We ran DFT-r2SCAN on the ε-FeSi(210) surface (#198) and found that its γ<sub>surf</sub> is 2.3 J/m².
When the AlN<sub>2</sub>Y<sub>3</sub>(0001) surface (#194) is calculated with DFT-r2SCAN, the γ<sub>surf</sub> is 1.6 J/m².
When the (100) surface of AuCd3 (Pm-3m) is calculated with DFT-r2SCAN, the γ<sub>surf</sub> is 0.5 J/m².
When the Ba<sub>2</sub>OSb<sub>2</sub>Zn<sub>2</sub>(11-20) surface (#194) is calculated with r2SCAN+rVV10, the γ<sub>surf</sub> is 0.8 J/m².